Simulation summary

Crystal  Space group  Method  Bulk modulus [GPa]
Bi3Cd2Mg2Li4Sb  Fmm2, No. 42  DFT-PBEsol  36
NiN  F-43m, No. 216  DFT-PBEsol  238